Within TASK, an N vacancy near the interface of Al2O3 on GaN(0001) (1.5 Å into the GaN from interface 1, the Ga face, (0001), of GaN against Al2O3, at a site bonded to 4 Ga) (remark: one site in one model; one charge is only metastable; the defect moves or rebonds away from this site; includes a wider rearrangement of the stack; the same calculation in HSE06 missed its lab check) is found to have a trap energy ET − EV for the +1/0 transition, with respect to the GaN valence band of 3.39 eV.
an O vacancy near the SiO2/GaN interface, polar faces of GaN (GaN(0001)/a-SiO2, Ga face, interface 1, 0.7 Å into a-SiO2, site coordinated by 2 Ga + 1 Si) was studied in HSE06 (remark: one site in one model; a metastable level; this method missed its lab check), where its trap energy ET − EV for the +2/+1 transition, with respect to the GaN valence band equals 2.02 eV, its (+2/+1) charge transition level below the CBM of GaN equals 1.19 eV, its E(+2/+1) − EV, with EV of amorphous SiO2 equals 3.06 eV, its trap depth below the conduction band of amorphous SiO2, +2/+1 transition equals 4.41 eV, its trap energy ET − EV for the +1/0 transition, with respect to the GaN valence band equals 1.50 eV and its (+1/0) charge transition level below the CBM of GaN equals 1.71 eV.